Simulation summary

When mobile electrons in elpasolite ScNaCs₂F₆ is calculated with r2SCAN+SOC (remark: The electrons are so heavy that they may hop rather than move in bands, which the calculation assumes), the Seebeck coefficient S at T = 300 K and doping concentration 1e+18 cm⁻³ is -852 uV/K, the Seebeck coefficient S at T = 300 K and doping concentration 1e+19 cm⁻³ is -654 uV/K, the Seebeck coefficient S at T = 300 K and doping concentration 1e+20 cm⁻³ is -456 uV/K and the Seebeck coefficient S at T = 300 K and doping concentration 1e+21 cm⁻³ is -259 uV/K. We ran HSE06+SOC on mobile holes (h⁺) in monoclinic NaGeTaO₅ (C2/c, No. 15) (remark: The holes are so heavy that they may hop rather than move in bands, which the calculation assumes) and found that its Seebeck coefficient S at T = 300 K and doping concentration 1e+18 cm⁻³ is 756 uV/K, its Seebeck coefficient S at T = 300 K and doping concentration 1e+19 cm⁻³ is 557 uV/K, its Seebeck coefficient S at T = 300 K and doping concentration 1e+20 cm⁻³ is 359 uV/K and its Seebeck coefficient S at T = 300 K and doping concentration 1e+21 cm⁻³ is 166 uV/K.